compound, space group, case, theory, result
Ag3Sb, Pmmn, "(100) surface, ending in Ag3Sb over Ag3Sb", DFT-r2SCAN, surface energy 0.55 J/m2
CuAlxSc1−xO2 (x = 0.5), No. 166, configurationally random alloy, DFT-HSE06, "gaps to the conduction edge at other points (near k = (0.46, 0, 1.02)) 3.60 eV; gaps to the conduction edge at other points (Γ) 3.63 eV"